Simulation summary

Na2BaSi2O6 (space group P21), at 300 K
functional: DFT-r2SCAN
phonon frequency below which 50% of the heat is carried: 56 cm^-1
phonon frequency below which 90% of the heat is carried: 536 cm^-1

trigonal ordered CdTe0.2Se0.8 (space group No. 156), at 300 K
functional: r²SCAN+rVV10
phonon frequency below which 50% of the heat is carried: 28 cm^-1
phonon frequency below which 90% of the heat is carried: 79 cm^-1

monoclinic Hf2ZrS6 (space group No. 12), at 300 K
functional: r²SCAN+rVV10
phonon frequency below which 50% of the heat is carried: 33 cm^-1
phonon frequency below which 90% of the heat is carried: 117 cm^-1

AgGa3As2Se2 (space group P-4m2), at 600 K
functional: DFT-r2SCAN
phonon frequency below which 50% of the heat is carried: 69 cm^-1
phonon frequency below which 90% of the heat is carried: 164 cm^-1

tetragonal Sr2SnO4 (space group No. 138), at 300 K
functional: DFT-r2SCAN
phonon frequency below which 50% of the heat is carried: 72 cm^-1
phonon frequency below which 90% of the heat is carried: 354 cm^-1

monoclinic Sr3Ge2P4 (space group No. 14), at 600 K
functional: r²SCAN+rVV10
phonon frequency below which 50% of the heat is carried: 46 cm^-1
phonon frequency below which 90% of the heat is carried: 85 cm^-1

Ba3Sc2O5Se (space group P4/mmm), at 300 K
functional: DFT-r2SCAN
phonon frequency below which 50% of the heat is carried: 75 cm^-1
phonon frequency below which 90% of the heat is carried: 324 cm^-1

scheelite SrWO4 (space group I41/a), at 600 K
functional: DFT-r2SCAN
phonon frequency below which 50% of the heat is carried: 49 cm^-1
phonon frequency below which 90% of the heat is carried: 288 cm^-1

monoclinic SbAsP2 (space group No. 8), at 300 K
functional: r²SCAN+rVV10
phonon frequency below which 50% of the heat is carried: 51 cm^-1
phonon frequency below which 90% of the heat is carried: 119 cm^-1

orthorhombic Rb2MgTe2 (space group No. 72), at 300 K
functional: r²SCAN+rVV10
phonon frequency below which 50% of the heat is carried: 26 cm^-1
phonon frequency below which 90% of the heat is carried: 84 cm^-1

triclinic GaSe2 (space group No. 1), at 600 K
functional: r²SCAN+rVV10
phonon frequency below which 50% of the heat is carried: 39 cm^-1
phonon frequency below which 90% of the heat is carried: 91 cm^-1

monoclinic Ba2Mn2As2O (space group No. 12), at 600 K
functional: DFT-r2SCAN
phonon frequency below which 50% of the heat is carried: 45 cm^-1
phonon frequency below which 90% of the heat is carried: 100 cm^-1

ZrSe2 (space group R-3m), at 600 K
functional: r²SCAN+rVV10
phonon frequency below which 50% of the heat is carried: 40 cm^-1
phonon frequency below which 90% of the heat is carried: 120 cm^-1

GaTaO4 (space group C2/m), at 300 K
functional: DFT-r2SCAN
phonon frequency below which 50% of the heat is carried: 54 cm^-1
phonon frequency below which 90% of the heat is carried: 184 cm^-1

Al3AsTe3 (space group Cm), at 600 K
functional: r²SCAN+rVV10
phonon frequency below which 50% of the heat is carried: 51 cm^-1
phonon frequency below which 90% of the heat is carried: 97 cm^-1

monoclinic As2O3 (space group No. 4), at 300 K
functional: r²SCAN+rVV10
phonon frequency below which 50% of the heat is carried: 52 cm^-1
phonon frequency below which 90% of the heat is carried: 566 cm^-1

InSbS (space group C2/m), at 600 K
functional: r²SCAN+rVV10
phonon frequency below which 50% of the heat is carried: 34 cm^-1
phonon frequency below which 90% of the heat is carried: 81 cm^-1

BaMoSbO6 (space group P312), at 600 K
functional: r²SCAN+U
phonon frequency below which 50% of the heat is carried: 54 cm^-1
phonon frequency below which 90% of the heat is carried: 266 cm^-1

tetragonal Na5Gd4Si4O16F (space group No. 82), at 300 K
functional: DFT-r2SCAN
phonon frequency below which 50% of the heat is carried: 53 cm^-1
phonon frequency below which 90% of the heat is carried: 240 cm^-1

Mg8B5N10I (space group Imma), at 300 K
functional: DFT-r2SCAN
phonon frequency below which 50% of the heat is carried: 80 cm^-1
phonon frequency below which 90% of the heat is carried: 259 cm^-1

orthorhombic CaSF (space group No. 64), at 300 K
functional: DFT-r2SCAN
phonon frequency below which 50% of the heat is carried: 85 cm^-1
phonon frequency below which 90% of the heat is carried: 200 cm^-1

MgZn2BeO4 (space group I-42m), at 300 K
functional: DFT-r2SCAN
phonon frequency below which 50% of the heat is carried: 85 cm^-1
phonon frequency below which 90% of the heat is carried: 228 cm^-1

tetragonal BeSnN2 (space group No. 122), at 600 K
functional: DFT-r2SCAN
phonon frequency below which 50% of the heat is carried: 89 cm^-1
phonon frequency below which 90% of the heat is carried: 199 cm^-1

rhombohedral YbOCl (space group No. 166), at 300 K
functional: r²SCAN+rVV10
phonon frequency below which 50% of the heat is carried: 65 cm^-1
phonon frequency below which 90% of the heat is carried: 131 cm^-1